compound, symmetry, system, theory, result
PdNi2Si3, "P4mm, no. 99", "Sb on the Si site (site 1 of 6), 1 of 24 replaced", HSEsol, electronic density of states near the Fermi level (within about 0.4 eV) 0.266 states/eV per atom
ZrMnRh2, Fm-3m, "neutral Rh-on-Zr antisite, 32-atom cell", r²SCAN+rVV10, electronic density of states near the Fermi level (within about 0.4 eV) 0.379 states/eV per atom; near-E_F spin polarization -4.24 %; total magnetization of the cell 40.89 μ_B; maximum local spin moment 4.178 μ_B